Computed values

r2SCAN ΔSCF on r2SCAN+rVV10 geometries predicts that a Cl atom (in Cl2HSi; bonded to Si, and to La of the surface; one of 2 alike) of reacted SiHCl3 (split into Cl2HSi (on La and O) and Cl (on La)) on clean (0001) surface of hexagonal La₂O₃ (coverage 0.83 per nm²) (remark: not checked against measurements; other products may be lower) has an initial-state part of the Cl 2p3/2 shift (relative to Cl bonded to Si in gaseous SiHCl3) of -0.68 eV.